* LaAg<sub>3</sub>Al<sub>2</sub> [#191], lead incorporated on the aluminum sublattice (Pb<sub>Al</sub>), substitution level 1/12: DFT-r2SCAN density of states within about 0.4 eV of the Fermi energy 0.539 states/eV per atom
* copper aluminate spinel, fluorine incorporated on the oxygen sublattice (F<sub>O</sub>), substitution level 1/16: DFT-PBEsol unit cell dimension a 8.113 Å, avg. dopant–NN distance (4 neighbors) 2.116 Å, ΔV/V (per-atom volumes) 1.215 %
* Li2MgRuO4 [P2/m], neutral Mg-on-Li antisite (site 1 of 2), 32-atom cell: DFT-HSE06 (remark: doubtful) calculated largest gap near E<sub>F</sub> 0.860 eV
* NbMnIrAl [F-43m], (110) surface, 4.3 Å film: PBEsol+SOC workfunction 4.51 eV